DFT results

## Ir incorporated at one Ru lattice site in the surface plane of RuAl(110) with mixed Al–Ru termination
RPBE on rescaled rev-vdW-DF2 geometries results
remark: the same calculation in rev-vdW-DF2 missed its lab check on pure metals
substitution energy E_sub (Ir on the Ru site, elemental solid reference states): -0.81 eV
impurity segregation energy, E(this site) − E(same site type 4.2 Å deep): 0.02 eV

## Hf in place of one Si atom 0.6 Å below the Si-terminated hexagonal MoSi2(10-11) surface
rev-vdW-DF2 results
remark: this method missed its lab check on pure metals
substitution energy E_sub (Hf on the Si site, elemental solid reference states): -0.17 eV
impurity segregation energy, E(this site) − E(same site type 4.5 Å deep): -1.50 eV

## Sc in place of one Rh atom 0.2 Å below the Al/Rh-terminated RhAl(110) surface
r2SCAN+rVV10 on rescaled rev-vdW-DF2 geometries results
remark: the same calculation in rev-vdW-DF2 missed its lab check on pure metals
substitution energy E_sub (Sc on the Rh site, elemental solid reference states): 0.77 eV
impurity segregation energy, E(this site) − E(same site type 4.3 Å deep): -1.76 eV

## Mg in place of one Si atom 0.3 Å below the Si-terminated C49-TiSi2(021) surface, axes a < c < b
rev-vdW-DF2 results
remark: this method missed its lab check on pure metals; the real surface would probably be partly covered by its own adatoms
substitution energy E_sub (Mg on the Si site, elemental solid reference states): 0.10 eV
impurity segregation energy, E(this site) − E(same site type 5.1 Å deep): -1.03 eV

## single zinc atom substituted into the ruthenium lattice 2.3 Å beneath the (10-11) face
RPBE on rescaled rev-vdW-DF2 geometries results
remark: the same calculation in rev-vdW-DF2 missed its lab check on pure metals
substitution energy E_sub (Zn on the Ru site, elemental solid reference states): 0.68 eV
impurity segregation energy, E(this site) − E(same site type 4.4 Å deep): 0.22 eV

## Mg on one N site 0.8 Å below the N-terminated ε-TaN(10-11) surface, Mg moves off-site on relaxation
r2SCAN+rVV10 on rescaled rev-vdW-DF2 geometries results
remark: the same calculation in rev-vdW-DF2 missed its lab check on pure metals
E_sub(Mg_N), references solid Mg and gaseous NH3 − 3/2 H2: 1.33 eV

## substitutional Pd at the Ta site 4.0 Å below the Al-terminated Al3Ta(110) surface
r2SCAN+rVV10 on rescaled rev-vdW-DF2 geometries results
remark: the same calculation in rev-vdW-DF2 missed its lab check on pure metals
substitution energy E_sub (Pd on the Ta site, elemental solid reference states): 0.28 eV

## substitutional Hf on one Sc site 4.8 Å below the Sc-terminated ScSi(010) surface, unit-cell axes c < a < b
rev-vdW-DF2 results
remark: this method missed its lab check on pure metals; run without spin, though it may be magnetic
substitution energy E_sub (Hf on the Sc site, elemental solid reference states): 0.16 eV

## single hydrogen atom substituted into the copper lattice 2.5 Å beneath the (110) face, H against the vacancy wall, formation of the vacancy counted
RPBE on rescaled rev-vdW-DF2 geometries results
remark: the same calculation in rev-vdW-DF2 missed its lab check on pure metals
substitution energy of H for Cu, H from gaseous ½ H2, Cu returned to solid Cu: 1.23 eV
impurity segregation energy, E(this site) − E(same site type 3.7 Å deep): -0.08 eV

## Ti5Si3(0001) slab with one Mg atom substituted at the Si site 5.1 Å below its Si/Ti-terminated surface
rev-vdW-DF2 results
remark: this method missed its lab check on pure metals; run without spin, though it may be magnetic
substitution energy E_sub (Mg on the Si site, elemental solid reference states): 3.43 eV

## substitutional Ga on one Al site 2.9 Å below the Al-terminated NiAl(100) surface
RPBE on rescaled rev-vdW-DF2 geometries results
remark: the same calculation in rev-vdW-DF2 missed its lab check on pure metals; the clean slab may be magnetic
ΔE_sub (Ga from GaH3(g) − 3/2 H2(g), Al to Al(s)): -0.56 eV